At the PBEsol level, ordered Cd0.875Zn0.125S (P3m1, trigonal) ((11-20) biaxial strain, ε = -0.8%) shows a hole mass (harmonic mean over directions) of 0.344 m_e, an energy relative to the unstrained cell of 0.922 meV/atom and a mean in-plane stress, positive in tension of -0.677 GPa.
According to r2SCAN, face-centered cubic Ni (spin polarization neglected) (remark: doubtful: it includes the strain energy of another functional's geometry) has an energy relative to the ferromagnetic start of 108.0 meV per Ni atom.
At the r2SCAN+rVV10 level, RuNiCu3 (I4mm, tetragonal) shows a density of states within about 0.2 eV of the Fermi level of 0.966 states/eV per atom.
Experimentally, SrF2 (Fm-3m) has a formation enthalpy of -1216.3 kJ/mol, or -4.202 eV/atom (298 K). At the PBE level, SrF2 (Pnma) (remark: doubtful: it includes the strain energy of another functional's geometry) shows a formation energy of -3.88 eV per atom.